Calculated properties

| crystal | space group | case | functional | remark | result |
|---|---|---|---|---|---|
| amorphous InGaZnO4 with 6.9 OH per nm² | - | band of the skeletal bend at O bonded to Al, C and Ga (mixed with the Al-O stretch of O bonded to Al, C and Ga; one mode per cell) at the reacting site before the step O-AlMe(OiPr)* + H2O → O-Al(OH)(OiPr)* + CH4 (earlier: AlMe2(OiPr) monomer binds at O-H and loses Me as CH4), 1.2 nm² cell | r²SCAN+rVV10 | such values missed their lab check in r2SCAN+rVV10; one small patch, and a learned potential made the glass | harmonic normal-mode frequency 641 cm⁻¹; harmonic wavenumber with deuterium substituted for hydrogen 594 cm⁻¹ |
| 2H-aluminium nitride | - | N–N complex (N_i–N_i), charge +2, Cs symmetry, local vibrational mode: the highest of 4, shared by the defect's N and N | RPBE at r²SCAN's lattice | - | mode frequency (harmonic) 1400 cm⁻¹ |
| 4H-SiC | P63mc | Be on Si's site next to P on Si's site, 4H polytype, charge 0, C1 symmetry, local vibrational mode: the highest of 3, mostly of atoms other than the defect's P and Be, in a phonon gap | r2SCAN meta-GGA | its lab check passed, but had no case like this | mode frequency (harmonic) 720 cm⁻¹ |
| β-Si3N4(0001) with 6.0 NH2 and 6.0 NH per nm² | - | band of the torsion of NH2 bonded to Si (mixed with the wag of NH2 bonded to Si; bend of NH bonded to two Si; one mode per cell) at the reacting site after the step N-HfCl(NH2)2* + NH3 → N-Hf(NH2)3* + HCl (earlier: HfCl4 binds at N-H and loses Cl as HCl, then NH3 replaces the grafted group's Cl with NH2, releasing HCl (twice)), 1.5 nm² cell | r²SCAN+rVV10 | such values missed their lab check in r2SCAN+rVV10; the product may have lower forms; less sure, as it couples to atoms that were held | harmonic normal-mode frequency 719 cm⁻¹ |
| hydroxylated (101) face of α-cristobalite SiO2 with 4.9 OH nm⁻² present as single silanols | - | band of the symmetric Mo-Cl stretch of Cl bonded to Mo (one mode per cell) at the reacting site before the step O-MoCl4* + AlMe3 → O-MoMeCl3* + AlMe2Cl (earlier: MoCl5 binds at O-H and loses Cl as HCl), slab model with a cell area of 1.6 nm² | r²SCAN+rVV10 | such values missed their lab check in r2SCAN+rVV10 | harmonic normal-mode frequency 402 cm⁻¹ |
| bare Ir(111) surface | - | band of the rock of CH3 bonded to N (the 3rd highest in wavenumber of 3 such; 5 modes per cell) at the reacting site after the step Ti(NMe2)4 → Ti(NMe2)3* + NMe2*, slab model with a cell area of 1.0 nm² | r²SCAN+rVV10 | such values missed their lab check in r2SCAN+rVV10; the product may have lower forms | intensity-weighted centroid of the harmonic frequencies 1071 cm⁻¹; harmonic wavenumber with deuterium substituted for hydrogen 822 cm⁻¹ |
| bare Rh(111) surface | - | band of the Ni-C stretch of C bonded to Ni and O (one mode per cell) at the reacting site after the step Ni(CO)4 → Ni(CO)3* + CO*, slab model with a cell area of 1.0 nm² | rev-vdW-DF2 | such values missed their lab check in r2SCAN+rVV10; the product may have lower forms | harmonic normal-mode frequency 488 cm⁻¹ |
| bare Mo(110) surface | - | band of the bend of CH bonded to two C and two Mo (mixed with the C-C stretch of CH bonded to two C and Mo; the highest in wavenumber of 7 such; one mode per cell) at the reacting site before the step C5H5* → C5H4* + H* (earlier: Cp is adsorbed alone), slab model with a cell area of 1.1 nm² | r²SCAN+rVV10 | such values missed their lab check in r2SCAN+rVV10 | harmonic normal-mode frequency 1357 cm⁻¹; harmonic wavenumber with deuterium substituted for hydrogen 1232 cm⁻¹ |